First-principles data

Calculations on Au3In3Sn2 (space group Pmm2, No. 25) with DFT (PBEsol) yield a theoretical energy gap of 0.00 eV.

Calculations on the (11-20) face of PtCoGe (space group P3m1, No. 156) (8.1 Å film) with HSE06 hybrid DFT yield a theoretical energy gap of 0.00 eV.

With HSEsol, we obtain for Hf3Zr3C2P2 (space group Cm) a theoretical energy gap of 0.00 eV.

Calculations on the (0001) face of Mg3YZn3 (space group P63/m, No. 176) (11.4 Å film) with HSE06 hybrid DFT yield a theoretical energy gap of 0.00 eV.

Calculations on the (100) surface of Ca3PdZn8 (space group C2/m) (8.7 Å film) with HSE06 hybrid DFT yield a theoretical energy gap of 0.00 eV.

With HSE06 hybrid DFT, we obtain for the (10-10) surface of Ca3IrAl3Si2 (space group P-62m) (11.8 Å film) a theoretical energy gap of 0.00 eV.

With r²SCAN+SOC, we obtain for V5Ir (space group Cmmm) a theoretical energy gap of 0.00 eV.

With PBEsol+DMFT, we obtain for the (100) face of Pt3Ni7 (space group C2/m, No. 12) (12.8 Å film) a theoretical energy gap of 0.00 eV.

With HSE06+D3, we obtain for ZrTiS4 (space group P2/m) a theoretical energy gap of 1.08 eV.

With DFT-LDA, we obtain for the (010) surface of AuAg5Zn6 (space group Cmmm) (19.7 Å film) a theoretical energy gap of 0.00 eV.

When bulk Co2Ge (hexagonal, P63/mmc) is measured, the band gap is 0 eV (metallic, no gap). With HSE06 hybrid DFT, we obtain for the (100) face of Co2Ge (space group Pnma, No. 62) (7.4 Å film) a theoretical energy gap of 0.00 eV.

Calculations on the (10-10) face of MgPdGa (space group P-62m, No. 189) (14.9 Å film) with SOGGA yield a theoretical energy gap of 0.00 eV.

With HSE06 hybrid DFT, we obtain for LaInZnSe3 (space group P21/m) a theoretical energy gap of 1.72 eV.

With optB88-vdW, we obtain for the (110) face of NbNi (space group P4/mmm, No. 123) (7.6 Å film) a theoretical energy gap of 0.00 eV.

With HSE06 hybrid DFT, we obtain for the (010) face of LaCuO3 (space group Pbcm, No. 57) (6.3 Å film) a theoretical energy gap of 2.12 eV.

With HSE06 hybrid DFT, we obtain for the (010) face of Ti2NiAs (space group P21/m, No. 11) (3.6 Å film) a theoretical energy gap of 0.00 eV.